Formula  Space group  System  Functional  Remark  Substitution energy [eV]
SnSi4C5  #156  Bi atom occupying a Sn lattice site, 1 out of 4  GGA-PBEsol  -  3.0
Ga2SeS  #187  Hg atom occupying a Ga lattice site (next to 1 Ga and 3 Se), 1 out of 16  PET-OMat-S+D3(BJ) (machine-learned potential)  -  1.5
intermetallic AgAl5  #12  Cd atom occupying an Ag lattice site, 1 out of 6  TPSS  doubtful: it includes the strain energy of another functional's geometry  0.6
SrCu2O2 (strontium copper oxide)  #70  Ag atom occupying a Sr lattice site, 1 out of 6  MACE-MPA-0 (machine-learned potential)  -  4.5
SnS2 (tin(IV) sulfide)  #141  Sb atom occupying a Sn lattice site, 1 out of 8  MACE-MPA-0+D3(BJ) (machine-learned potential)  -  0.9
AuSb2 (gold diantimonide)  #205  Pd atom occupying an Au lattice site, 1 out of 8  GGA-PBEsol  -  -0.8
Cu2InAlO4 (copper indium aluminum oxide)  #166  Ge atom occupying an Al lattice site, 1 out of 4  GGA-PBE  doubtful: it includes the strain energy of another functional's geometry  4.4
Zn6S5Te  Cm  In substituting for Zn (site 5 of 6), 1 in 12  GGA-PBE  -  1.3
Ru2Br3I3  #38  Se atom occupying an I lattice site (site 2 of 2), 1 out of 12  PBE+D3(BJ)  -  0.5
SnGeSSe3  P3m1  Bi substituting for Se (site 3 of 3), 1 in 12  PET-OMat-S+D3(BJ) (machine-learned potential)  -  0.2
Ge3Si5  #160  P atom occupying a Si lattice site (site 2 of 5), 1 out of 20  GGA-PBEsol  -  0.3
InCu7O4  C2/m  F substituting for O (3-fold site), 1 in 8  r2SCAN meta-GGA  -  0.1
CdSn5O6 (cadmium tin oxide)  #25  S atom occupying an O lattice site (site 1 of 4), 1 out of 12  DFT-LDA  doubtful: it includes the strain energy of another functional's geometry  2.7
MgZn3O4  P3m1  Cl substituting for O (site 1 of 4), 1 in 16  GGA-PBE  -  2.5
TaSn3Se8 (tantalum tin selenide)  -  Sb atom occupying a Sn lattice site (site 1 of 2) in a sheet, 1 out of 6  GGA-PBEsol  -  0.0
AlB2-type vanadium diboride  #191  O atom occupying a B lattice site, 1 out of 16  GGA-PBEsol  -  2.2
In5PAs4  #8  Sn atom occupying an In lattice site (site 2 of 5), 1 out of 15  PBEsol+D3  doubtful: it includes the strain energy of another functional's geometry  0.6
Si2GeSn  #115  As atom occupying a Sn lattice site, 1 out of 8  DFT-LDA  doubtful: it includes the strain energy of another functional's geometry  0.3
W2SeTe3  #156  Bi atom occupying a Te lattice site (site 3 of 3), 1 out of 12  rev-vdW-DF2  doubtful  1.4
tetragonal γ-lithium metaaluminate  -  Na atom occupying a Li lattice site, 1 out of 8  GGA-PBE  doubtful: it includes the strain energy of another functional's geometry  1.0
Sc6In2CN  #225  Cd atom occupying an In lattice site, 1 out of 8  GGA-PBE  -  0.7
AlB2-type HfB2  P6/mmm  V substituting for Hf, 1 in 8  optB86b-vdW  doubtful: it includes the strain energy of another functional's geometry  1.6
In3P2As  #164  Se atom occupying a P lattice site, 1 out of 8  PET-OMAD-S (machine-learned potential)  -  -1.0
TaPt2S4Se2  P-3m1  P substituting for Se, 1 in 8  vdW-DF-C09  doubtful: it includes the strain energy of another functional's geometry  0.4
Ta2F  Fmmm  C substituting for F, 1 in 12  r2SCAN meta-GGA  -  5.3
In3As2Sb  #1  Mg atom occupying an In lattice site (site 4 of 6), 1 out of 12  GGA-PBEsol  -  -0.1
GaAl2N3 (gallium aluminum nitride)  #8  Si atom occupying a Ga lattice site (site 2 of 2), 1 out of 6  SevenNet-0 (machine-learned potential)  -  -1.3
Si (elemental silicon)  -  substitutional Al dopant, 1 out of 32  SCAN  doubtful: it includes the strain energy of another functional's geometry  0.9
Al5BN6  R3  Si substituting for B, 1 in 4  r2SCAN meta-GGA  -  1.6
GeSi2C2Sn  #156  B atom occupying a C lattice site (site 4 of 4), 1 out of 12  GGA-PBE  -  -0.3
TiSiC2  P3m1  Bi substituting for Ti (site 3 of 3), 1 in 9  GGA-PBEsol  -  4.0
WMoSi4  Fddd  Cr substituting for Mo, 1 in 4  SevenNet-l3i5 (machine-learned potential)  -  0.8